With r2SCAN meta-GGA, we obtain for indium impurity atoms dissolved in tetragonal Nb4N3 in I4/mmm (rich limits from the elemental reference phases or the onset of spontaneous vacancy formation, neglecting secondary compound phases) (remark: not checked against measurements) an equilibrium activation energy for diffusion by the interstitial mechanism, relative to its most stable site (Nb-rich limit) of 7.34 eV and an equilibrium activation energy for diffusion by the interstitial mechanism, relative to its most stable site (N-rich limit) of 8.97 eV.
With RPBE on r²SCAN geometries, we obtain for germanium impurity atoms dissolved in orthorhombic dimolybdenum carbide (Mo2C) in Pbcn (rich limits from the elemental reference phases or the onset of spontaneous vacancy formation, neglecting secondary compound phases) (remark: not checked against measurements) an equilibrium activation energy for diffusion by the interstitial mechanism, relative to its most stable site (Mo-rich limit) of 3.09 eV and an equilibrium activation energy for diffusion by the interstitial mechanism, relative to its most stable site (C-rich limit) of 3.36 eV.
With RPBE on r²SCAN geometries, we obtain for dissolved In in W2C in P-31m (rich limits set by the pure elements or spontaneous vacancies, ignoring other compounds) (remark: not checked against measurements) an equilibrium activation energy for diffusion by the interstitial mechanism, relative to its most stable site (W-rich limit) of 6.05 eV and an equilibrium activation energy for diffusion by the interstitial mechanism, relative to its most stable site (C-rich limit) of 6.10 eV.
With optB86b-vdW on r²SCAN geometries, we obtain for lithium impurity atoms dissolved in orthorhombic molybdenum mononitride (MoN) in Pnma (rich limits from the elemental reference phases or the onset of spontaneous vacancy formation, neglecting secondary compound phases) (remark: not checked against measurements; the perfect host can distort, which makes this less sure; this route is in doubt) an equilibrium activation energy for diffusion by the interstitial mechanism, relative to its most stable site (Mo-rich limit) of 6.16 eV and an equilibrium activation energy for diffusion by the interstitial mechanism, relative to its most stable site (N-rich limit) of 7.24 eV.
With optB86b-vdW on r²SCAN geometries, we obtain for gallium impurity atoms dissolved in hexagonal niobium nitride (NbN) in P-6m2 (rich limits from the elemental reference phases or the onset of spontaneous vacancy formation, neglecting secondary compound phases) (remark: not checked against measurements) an equilibrium activation energy for diffusion by the interstitial mechanism, relative to its most stable site (Nb-rich limit) of 7.63 eV and an equilibrium activation energy for diffusion by the interstitial mechanism, relative to its most stable site (N-rich limit) of 10.30 eV.
Calculations on indium impurity atoms dissolved in hexagonal tantalum nitride (TaN) in P-62m (rich limits from the elemental reference phases or the onset of spontaneous vacancy formation, neglecting secondary compound phases) with PBEsol on r²SCAN geometries (remark: not checked against measurements; may not be converged with the cell's size; this route is in doubt) yield an equilibrium activation energy for diffusion by the interstitial mechanism, relative to its most stable site (Ta-rich limit) of 10.35 eV and an equilibrium activation energy for diffusion by the interstitial mechanism, relative to its most stable site (N-rich limit) of 13.03 eV.